Calculated properties

α-quartz GeO₂ in P3₁21, substitutional yttrium on the germanium site (Y_{Ge}), charge 0, spin 1/2, about C1 symmetry, nucleus: Ge with 4 O at 1.74 Å, 3.69 Å from the atom with the most spin by PBEsol on HSE06 geometries (remark: a lower, rearranged state exists; the sign means little, as η is near 1) -> ⁷³Ge quadrupolar coupling constant 9.53 MHz